transition-state theory on optB88-vdW//r2SCAN+rVV10 run on model SiOCH: methylated a-SiO2, 2.8 Si-CH3 nm⁻², 1.4 OH nm⁻², dicarbonyl(cyclopentadienyl)cobalt adsorbed on a full inhibitor layer of bis(dimethylamino)dimethylsilane (bound by SiMe2(NMe2)2 + H* → SiC4H12N* + C2H7N; 0.7 per nm²), 1.45 nm² surface unit cell (remark: not checked against measurements; one patch of a glass that a learned potential made; the slab may have a lower form; with estimated vibrations) finished: k_B T² d ln k_des/dT for molecular desorption at 250 °C = 0.63 eV, log10 k_des (k_des in s⁻¹) for desorption of the intact molecule at 150 °C = 9.7, log10 k_des (k_des in s⁻¹) for desorption of the intact molecule at 250 °C = 11.1, log10 k_des (k_des in s⁻¹) for desorption of the intact molecule at 350 °C = 12.1
transition-state theory on HSE06-D3(BJ)//r2SCAN+rVV10 run on amorphous Si3N4 with 4.3 NH2 and 4.3 NH per nm², H2O adsorbed on a full inhibitor layer of CF3COOH (bound by CF3COOH + NH2* → C2O2F3* + NH3; 3.4 per nm²), 1.16 nm² cell (remark: r2SCAN+rVV10 missed its lab check on layers' densities and losses; one patch of a glass that a learned potential made; the slab has a lower form) finished: k_B T² d ln k_des/dT for molecular desorption at 250 °C = 0.47 eV, log10 k_des (k_des in s⁻¹) for desorption of the intact molecule at 150 °C = 9.6, log10 k_des (k_des in s⁻¹) for desorption of the intact molecule at 250 °C = 10.7, log10 k_des (k_des in s⁻¹) for desorption of the intact molecule at 350 °C = 11.4, log10 k_des (k_des in s⁻¹) for desorption of the intact molecule at 450 °C = 11.9
transition-state theory on r2SCAN+rVV10 run on bare Mo(110), Mo(CO)6 adsorbed on a full inhibitor layer of CF3COOH (bound by CF3COOH → C2OF3* + O* + ½ H2; 3.9 per nm²), less one molecule per cell,, 1.54 nm² cell (remark: not checked against measurements; with estimated vibrations) finished: k_B T² d ln k_des/dT for molecular desorption at 250 °C = 0.72 eV, log₁₀ of the Arrhenius prefactor for desorption of the intact molecule, in s⁻¹, at 250 °C = 16.4, log10 k_des (k_des in s⁻¹) for desorption of the intact molecule at 150 °C = 7.8, log10 k_des (k_des in s⁻¹) for desorption of the intact molecule at 250 °C = 9.5, log10 k_des (k_des in s⁻¹) for desorption of the intact molecule at 350 °C = 10.6
transition-state theory on rev-vdW-DF2//r2SCAN+rVV10 run on clean tungsten (110) surface, MoCl5 adsorbed on a full inhibitor layer of 1,2-ethanedithiol (bound by ethanedithiol → C2H4* + 2 S* + H2; 2.0 per nm²), 1.48 nm² surface unit cell (remark: not checked against measurements; with estimated vibrations) finished: k_B T² d ln k_des/dT for molecular desorption at 400 °C = 1.05 eV, log10 k_des (k_des in s⁻¹) for desorption of the intact molecule at 250 °C = 8.6, log10 k_des (k_des in s⁻¹) for desorption of the intact molecule at 400 °C = 10.8, log10 k_des (k_des in s⁻¹) for desorption of the intact molecule at 550 °C = 12.3
transition-state theory on optB88-vdW//r2SCAN+rVV10 run on a-Al2O3 with a surface OH coverage of 7.2 per nm², dicarbonyl(methylcyclopentadienyl)(nitrosyl)molybdenum adsorbed on a full inhibitor layer of (dimethylamino)trimethylsilane (bound by SiMe3(NMe2) + H* → SiC3H9* + C2H7N; 2.7 per nm²), 1.11 nm² surface unit cell (remark: not checked against measurements; one patch of a glass that a learned potential made; the slab has a lower form; with estimated vibrations) finished: k_B T² d ln k_des/dT for molecular desorption at 250 °C = 0.83 eV, log10 k_des (k_des in s⁻¹) for desorption of the intact molecule at 150 °C = 8.0, log10 k_des (k_des in s⁻¹) for desorption of the intact molecule at 250 °C = 9.9, log10 k_des (k_des in s⁻¹) for desorption of the intact molecule at 350 °C = 11.2
transition-state theory on rev-vdW-DF2//r2SCAN+rVV10 run on clean ruthenium (0001) surface, (cyclopentadienyl)tris(dimethylamido)hafnium adsorbed on a full inhibitor layer of trimethylamine (bound by NMe3 → C3H8N* + ½ H2; 3.2 per nm²), less one molecule per cell,, 1.57 nm² surface unit cell (remark: not checked against measurements; with estimated vibrations) finished: k_B T² d ln k_des/dT for molecular desorption at 250 °C = 0.76 eV, log10 k_des (k_des in s⁻¹) for desorption of the intact molecule at 150 °C = 10.0, log10 k_des (k_des in s⁻¹) for desorption of the intact molecule at 250 °C = 11.7, log10 k_des (k_des in s⁻¹) for desorption of the intact molecule at 350 °C = 12.9